| compound | symmetry | method | net magnetization [μB per atom] | experiment |
|---|---|---|---|---|
| Li2UBr6 | P-31c | r2SCAN+rVV10 | 0.22 | - |
| Al3CrS6 | No. 146 | r2SCAN | 0.00 | - |
| cubic CoSe2 | Pa-3 | r2SCAN | 0.33 | - |
| Cu2MnCr3Se8 | No. 166 | r2SCAN | 0.80 | - |
| MnSbSe4 | No. 12 | r2SCAN+rVV10 | 0.00 | - |
| (O2)PdF5 | P1 | r2SCAN+rVV10 | 0.12 | - |
| D03 Fe3Si | - | r2SCAN | 1.64 | saturation moment per atom 1.15 μB (D0_3, polycrystal, 300 K, MPMS magnetometry) |
| Ga2AlVO6 | C2/c | r2SCAN+U | 0.00 | - |